Calculated properties

Task: estimate the r2SCAN result for Al2O5Zr in Pmmn.
Answer: proportion of the positive part of the thermal expansion coefficient α at 300 K cancelled by phonons with Grüneisen parameter γ < 0, from the r2SCAN functional 0.00 %